Calculated properties

r2SCAN+rVV10//rev-vdW-DF2 gives the SiH₂Cl₂* → SiH₂Cl* + Cl* step on Si-terminated NiSi₂(111) at a CH₂CHCH₂ precoverage of 5.2 nm⁻² (surface cell area 1.15 nm²) (remark: not checked against measurements; the surface itself rearranges; the layer has a lower arrangement that the search missed; the search may have missed a lower arrangement of the layer) an energy change of the surface reaction, each species adsorbed on its own of -0.73 eV.

RPBE//rev-vdW-DF2 gives the dissociation of adsorbed CH₃CH₂I into adsorbed C₂H₅ and I on CH₂CHCHCH₂-precovered Mo(110) (1.8 CH₂CHCHCH₂ per nm²) (surface cell area 1.12 nm²) (remark: not checked against measurements; the layer has a lower arrangement that the search missed) an energy change of the surface reaction, each species adsorbed on its own of -1.64 eV.

RPBE//r2SCAN+rVV10 predicts that the etch step (*Ge)SiI3 → *GeI + SiI2(g) (SiI2 leaving) on (111) surface of germanium with every outermost atom terminated by a single hydrogen atom (1.25 nm² surface cell) (remark: not checked against measurements) has a ΔE to the adsorbed products, before desorption of 0.74 eV.

r2SCAN+rVV10//rev-vdW-DF2 gives the reaction Zr(N(CH3)2)3(Cp)* → Zr(N(CH3)2)2(Cp)* + N(CH3)2* on Al-terminated D023-ZrAl3(110) (remark: this method puts whole depositions too far uphill) an energy change of the surface reaction, each species adsorbed on its own of -2.20 eV.

rev-vdW-DF2 predicts that the reaction H2* → 2 H* on Al/Ir-terminated IrAl(110) precovered with 8.8 Cl per nm² (1.02 nm² cell) (remark: not checked against measurements; the surface itself rearranges) has an energy change of the surface reaction, each species adsorbed on its own of -0.24 eV.

rev-vdW-DF2 gives on Rh(100), the step Rh(cyclo-CH₂CH₂CHCHCH₂CHCHCH)(a) → Rh(a) + cyclo-CH₂CH₂CHCHCH₂CHCHCH(a) (remark: this method puts whole depositions too far uphill) an energy change of the surface reaction, each species adsorbed on its own of -0.21 eV.

r2SCAN+rVV10//rev-vdW-DF2 gives the reaction CH2CHCCCHCHC* → CHCHCCCHCHC* + H* on Ir(100) (remark: not checked against measurements) an energy change of the surface reaction, each species adsorbed on its own of -0.41 eV.

rev-vdW-DF2 gives the AlH(CH₃)₂F* + RuF₄* → Ru(CH₃)F₄* + AlH(CH₃)F* step on the (110) surface of RuAl with mixed Al/Ru termination (remark: this method puts whole depositions too far uphill) an energy change of the surface reaction, each species adsorbed on its own of -0.45 eV.

rev-vdW-DF2 predicts that the reaction Al(CH3CH(CH2)CH3)(acac)* → Al(CH3CH(CH2)CH3)* + acac* on Al-terminated Ni2Al3(10-11) (acac: acetylacetonate) (remark: this method puts whole depositions too far uphill) has an energy change of the surface reaction, each species adsorbed on its own of 0.22 eV.

rev-vdW-DF2 on r2SCAN+rVV10 geometries gives the reaction Si-O + NH3 → Si-NH2 + H-O of one molecule with one Si-O bond in a-SiO₂ after densification (attack on the Si of an SiO4 unit at one 1.64 Å bond chosen for a low saddle point, leaving O shared by 2 Si with a bridging angle of 122°) (remark: the same calculation in r2SCAN+rVV10 missed its lab check on reaction energies; the glass is a bond-switching model) a net reaction energy E_rxn (reference: molecule in vacuum and empty glass matrix, negative values favorable) of 0.02 eV.

optB88-vdW//rev-vdW-DF2 predicts that the reaction SiBr2* → SiBr* + Br* on Mo/Si-terminated tetragonal MoSi2(110) (remark: not checked against measurements) has an energy change of the surface reaction, each species adsorbed on its own of -0.09 eV.

r2SCAN+rVV10//rev-vdW-DF2 predicts that the reaction Co(iPr-dad)2* → Co(iPr-dad)* + iPr-dad* on Co/Si-terminated CoSi(100) precovered with 15.4 Si per nm² (1.56 nm² cell, iPr-dad: 1,4-diisopropyl-1,4-diazabutadiene) (remark: this method puts whole depositions too far uphill; the surface itself rearranges; an adsorbed state may be short-lived; the layer rearranges into a higher form than its reference, and a lower one may exist; the layer is metastable; the slab's lower magnetic state isn't used) has an energy change of the surface reaction, each species adsorbed on its own of -3.27 eV.

RPBE//r2SCAN+rVV10 predicts that the ligand transfer O* + POCl3 → O-POCl2* + Cl*, which hands Cl to a top In atom (originally bonded to 5 O) on clean In₂O₃(111) slab with the bixbyite structure (1.78 nm² surface cell) (remark: not checked against measurements; the ligand ends on another atom) has a reaction energy relative to the separated reactants of -1.49 eV and a best-site reaction energy, ΔEr, with the separated reactants as the zero of energy of -1.78 eV.

RPBE//rev-vdW-DF2 predicts that the reaction Hf(CpH)(NH2)* → Hf(CpH)* + NH2* on Hf/N-terminated HfN(100) (remark: this method puts whole depositions too far uphill) has an energy change of the surface reaction, each species adsorbed on its own of 1.03 eV.

rev-vdW-DF2 gives H atom transfer from adsorbed AlH₂I to the Al-terminated NiAl(100) surface, leaving AlHI* (remark: this method puts whole depositions too far uphill) an energy change of the surface reaction, each species adsorbed on its own of -0.07 eV.

ωB97M-V//r2SCAN+rVV10 gives the etch step (*Br)3(*O)2(*OH)2La → the surface without it + LaBr3(g) (LaBr3 leaving; once the site has reacted with 3 HBr) on bare hexagonal La2O3(0001) (1.20 nm² cell) (remark: not checked against measurements; other bonds change too) a ΔE to the separated products of 5.25 eV.

RPBE//rev-vdW-DF2 predicts that cyclo[CCH₂CHCHCHCHCH₂CH]* → cyclo[CCCH₂CHCHCHCHCH₂]* + H* on Al/Cu-terminated θ-CuAl₂(101) (remark: not checked against measurements; the surface itself rearranges) has an energy change of the surface reaction, each species adsorbed on its own of 0.43 eV.

RPBE//r2SCAN+rVV10 gives the ligand transfer O* + MoF6 → O-MoF5* + F*, which hands F to a top Al atom (originally bonded to 3 O) on bare amorphous Al2O3 (1.11 nm² cell) (remark: not checked against measurements; a halogen has also taken the site of a surface O; one patch of a glass that a learned potential made) a best-site reaction energy, ΔEr, with the separated reactants as the zero of energy of -1.75 eV.

RPBE//r2SCAN+rVV10 predicts that the reaction Ga (adatom) + As (top layer) → Ga (top layer) + As (adatom) (an adatom's exchange into the top layer) on clean Si(001)-(2×1) surface with As as the topmost atomic layer (2.36 nm² surface cell) (remark: not checked against measurements) has a ΔE_rxn of 0.34 eV.

HSE06-D3(BJ)//r2SCAN+rVV10 with a CCSD(T) cluster correction gives the etch step (*Si)3SiH + Br(g) → (*Si)3Si• + HBr(g) (Br• taking H) on (111) surface of silicon with every outermost atom terminated by a single hydrogen atom (1.15 nm² surface cell) (remark: not checked against measurements; without the halogen atom's spin-orbit coupling) a reaction energy from separated reactants to separated products of -0.38 eV.

r2SCAN+rVV10//rev-vdW-DF2 predicts that CH₃CH₂I* dissociation to CH₃CHI* and H* on Ru(0001) with 1.9 preadsorbed methylcyclopentadienyl groups per nm² (surface cell area 1.59 nm²) (remark: not checked against measurements; an adsorbed state may be short-lived) has an energy change of the surface reaction, each species adsorbed on its own of 1.36 eV.

RPBE//rev-vdW-DF2 predicts that the reaction Ta(CH3)(NH)Cl* → Ta(CH3)Cl* + NH* on N-terminated ε-TaN(10-11) (remark: this method puts whole depositions too far uphill) has an energy change of the surface reaction, each species adsorbed on its own of 0.44 eV.

rev-vdW-DF2 gives the dissociation of adsorbed SiHF into adsorbed SiH and adsorbed F on the Si-terminated (021) surface of ZrSi₂ (c < a < b setting) (remark: not checked against measurements) an energy change of the surface reaction, each species adsorbed on its own of -0.37 eV.

r2SCAN+rVV10//rev-vdW-DF2 gives the dissociation SiH₃Cl* → SiH₂Cl* + H* on the mixed Ru/Si-terminated RuSi(110) surface (CsCl structure) precovered with 6.2 CO per nm² (surface cell area 0.97 nm²) (remark: not checked against measurements; it may split as it lands) an energy change of the surface reaction, each species adsorbed on its own of -0.40 eV.